First-principles data

## K6LiCoTa4O12F6 (P-3m1)
r²SCAN+rVV10 results
magnetic moment: 0.00 μB/atom

## triclinic copper tantalum oxide (CuTa3O8) (P-1, #2)
r²SCAN results
magnetic moment: 0.00 μB/atom

## orthorhombic intermetallic RhIr2Sn3 (Amm2, #38)
r²SCAN results
magnetic moment: 0.00 μB/atom

## Rb2MgSnTe4 (I-42m)
r²SCAN+rVV10 results
magnetic moment: 0.00 μB/atom

## Rh2Pb2O7 pyrochlore
SCAN results
magnetic moment: 0.00 μB/atom

## Zn2PdO3 (P42/mmc)
r²SCAN results
magnetic moment: 0.00 μB/atom

## As2S3 (P-3m1)
r²SCAN+rVV10 results
magnetic moment: 0.00 μB/atom

## Ba3W2O9 (R-3c)
r²SCAN results
magnetic moment: 0.00 μB/atom

## 2H-VS2 (P63/mmc, #194)
HSE06 results
remark: the magnetic order is undecided
magnetic moment: 0.00 μB/atom

## monoclinic magnesium phosphide (MgP4) (P21/c, #14)
r²SCAN+rVV10 results
magnetic moment: 0.00 μB/atom

## tetragonal intermetallic YTaRu4Sn2 (I41/amd, #141)
r²SCAN results
magnetic moment: 0.00 μB/atom

## tetragonal yttrium telluride (YTe2) (P4/nmm, #129)
r²SCAN+rVV10 results
magnetic moment: 0.00 μB/atom

## trigonal Sc2SCl2 (P-3m1, #164)
r²SCAN results
magnetic moment: 0.00 μB/atom

## chalcopyrite MgSiAs2 (I-42d)
r²SCAN results
magnetic moment: 0.00 μB/atom

## tetragonal neodymium bismuth oxide (Nd14Bi6O15) (P-4m2, #115)
r²SCAN+rVV10 results
remark: 4f moments left out
magnetic moment: 0.00 μB/atom

## rhombohedral scandium zirconium nitride (ScZrN2) (R-3m, #166)
r²SCAN+rVV10 results
magnetic moment: 0.00 μB/atom

## orthorhombic MgCaNaSbO (Pmmm, #47)
r²SCAN+rVV10 results
magnetic moment: 0.00 μB/atom

## Ca3Ni2Ga3 (Cmcm)
r²SCAN results
magnetic moment: 0.00 μB/atom

## rhombohedral tantalum carbide (Ta4C3) (R3m, #160)
r²SCAN results
magnetic moment: 0.00 μB/atom

## hexagonal intermetallic BaPt3Zn2 (P6/mmm, #191)
optB86b-vdW results
magnetic moment: 0.00 μB/atom

## K4Cu2O3 (P-1)
r²SCAN+U results
magnetic moment: 0.00 μB/atom

## monoclinic Ga16Zn5O2N18 (Cm, #8)
r²SCAN results
magnetic moment: 0.00 μB/atom

## Sr2RuC18H18Br6 (P-1)
r²SCAN+rVV10 results
magnetic moment: 0.00 μB/atom

## orthorhombic silver cadmium vanadium oxide (AgCdVO4) (Pnma, #62)
r²SCAN results
magnetic moment: 0.00 μB/atom

## orthorhombic barium zinc oxide (Ba2Zn5O7) (Pmn21, #31)
r²SCAN results
magnetic moment: 0.00 μB/atom

## rhombohedral Hf7ScB8C4 (R3m, #160)
r²SCAN results
magnetic moment: 0.00 μB/atom

## orthorhombic CuSbTe (Pnma, #62)
r²SCAN results
magnetic moment: 0.00 μB/atom

## cubic terbium arsenide (Tb4As3) (I-43d, #220)
r²SCAN+rVV10 results
remark: 4f moments left out
magnetic moment: 0.00 μB/atom

## orthorhombic magnesium beryllium chloride (MgBe2Cl6) (Pbcn, #60)
HSE06 results
magnetic moment: 0.00 μB/atom

## trigonal V2B3N2F7 (P312, #149)
r²SCAN+U+rVV10 results
remark: the magnetic order is undecided
magnetic moment: 0.21 μB/atom

## orthorhombic strontium titanium oxide (Sr3Ti3O8) (Pmmm, #47)
r²SCAN results
remark: the magnetic order is undecided
magnetic moment: 0.03 μB/atom

## rhombohedral magnesium hafnium hydride (MgHfH4) (R-3m, #166)
GGA-PBEsol results
magnetic moment: 0.00 μB/atom